First-principles data

Compound & Space group & Method & Result \\
\hline
RbPtPaSe3 & Cmcm & HSE06 & theoretical direct band gap 1.27 eV; theoretical band gap with SOC 1.13 eV; theoretical minimum direct band gap with spin-orbit coupling 1.17 eV \\
tin(II) phosphate & P21/c & r²SCAN & theoretical direct band gap 4.02 eV; theoretical band gap with SOC 3.74 eV \\
RbMnAlTe3 & Cmcm & HSE06 & theoretical direct band gap 1.32 eV; theoretical band gap with SOC 1.28 eV \\
Sr2Cu2Cl7 & C2/m & HSE06 & theoretical direct band gap 1.13 eV \\
C8H7CoN3OS2 & P-1 & HSE06 & theoretical direct band gap 3.51 eV \\
Fr2CoF6 & Fm-3m & HSE06 & theoretical direct band gap 3.78 eV; theoretical band gap with SOC 3.55 eV \\
C3H10HgI3N & P21/c & HSE06 & theoretical direct band gap 3.12 eV; theoretical band gap with SOC 2.86 eV; theoretical minimum direct band gap with spin-orbit coupling 2.86 eV \\
AgGa(IO3)4 & P-1 & HSE06 & theoretical direct band gap 4.27 eV; theoretical band gap with SOC 4.15 eV; theoretical minimum direct band gap with spin-orbit coupling 4.15 eV \\